Compound	Space group	System	Theory	Result
Hf3Fe2Au	P4/mmm, tetragonal	197Au Mössbauer spectrum	DFT-r2SCAN	nuclear quadrupole splitting of Au -2.09 mm/s; Vzz(Au) -19.7 ×10²¹ V/m²; ηQ(Au) 0.00
Au2SbAs	R-3m, rhombohedral	197Au Mössbauer spectrum	DFT-r2SCAN	nuclear quadrupole splitting of Au 0.17 mm/s; Vzz(Au) 1.63 ×10²¹ V/m²; ηQ(Au) 0.09
La4RuIr	Cmmm	193Ir Mössbauer spectrum	DFT-r2SCAN	nuclear quadrupole splitting of Ir 1.33 mm/s; Vzz(Ir) 8.65 ×10²¹ V/m²; ηQ(Ir) 0.04
Sr7YbIr2O12	R32, rhombohedral	193Ir Mössbauer spectrum	DFT-r2SCAN	nuclear quadrupole splitting of Ir -0.34 mm/s; Vzz(Ir) -2.19 ×10²¹ V/m²; ηQ(Ir) 0.00
ScMgIrPd	P4mm, tetragonal	193Ir Mössbauer spectrum	DFT-r2SCAN	nuclear quadrupole splitting of Ir -0.51 mm/s; Vzz(Ir) -3.32 ×10²¹ V/m²; ηQ(Ir) 0.00
CaAu2Ge2	I4/mmm, tetragonal	197Au Mössbauer spectrum	DFT-r2SCAN	nuclear quadrupole splitting of Au -2.73 mm/s; Vzz(Au) -25.8 ×10²¹ V/m²; ηQ(Au) 0.00
IrPd2Ga8	C2/m	193Ir Mössbauer spectrum	DFT-r2SCAN	nuclear quadrupole splitting of Ir 0.66 mm/s; Vzz(Ir) 3.98 ×10²¹ V/m²; ηQ(Ir) 0.65
BaInIrO6	P312, trigonal	193Ir Mössbauer spectrum	DFT-r2SCAN	nuclear quadrupole splitting of Ir 2.35 mm/s; Vzz(Ir) 13.8 ×10²¹ V/m²; ηQ(Ir) 0.83
Sr2Ni2Ir	C2/c, monoclinic	193Ir Mössbauer spectrum	DFT-r2SCAN	nuclear quadrupole splitting of Ir -1.28 mm/s; Vzz(Ir) -8.09 ×10²¹ V/m²; ηQ(Ir) 0.41
BaSrAuSi3	Fmmm, orthorhombic	197Au Mössbauer spectrum	DFT-r2SCAN	nuclear quadrupole splitting of Au 4.54 mm/s; Vzz(Au) 42.8 ×10²¹ V/m²; ηQ(Au) 0.03
YIr3Zn2	P6/mmm	193Ir Mössbauer spectrum	DFT-r2SCAN	nuclear quadrupole splitting of Ir -4.11 mm/s; Vzz(Ir) -25.8 ×10²¹ V/m²; ηQ(Ir) 0.45
Y3Ir2Cu2Si4	Immm	193Ir Mössbauer spectrum	DFT-r2SCAN	nuclear quadrupole splitting of Ir 0.91 mm/s; Vzz(Ir) 5.89 ×10²¹ V/m²; ηQ(Ir) 0.08